When the reaction Ru(CH2CHCHCH2)(PhEt)* → Ru(CH2CHCHCH)(PhEt)* + H* on Ru(0001) precovered with 0.6 PhEt per nm² (1.59 nm² cell, PhEt: ethylbenzene) is calculated with rev-vdW-DF2, the transition-state imaginary-mode wavenumber with immobile slab atoms, sign dropped is 748 cm-1 and the ΔZPE‡ (forward) is -0.14 eV.
We ran rev-vdW-DF2 on the reaction MoH2Cp2* → MoH2(cyclo[CCHCHCHCH])(Cp)* + H* on Si-terminated tetragonal MoSi2(112) precovered with 15.7 Si per nm² (1.65 nm² cell) (remark: the surface itself rearranges; the layer rearranges into a lower form than its reference; the search may have missed a lower arrangement of the layer; the layer is metastable) and found that its transition-state imaginary-mode wavenumber with immobile slab atoms, sign dropped is 1286 cm-1, its transition-state net Bader charge of the adsorbate is -0.54 e and its ΔZPE‡ (forward) is -0.21 eV.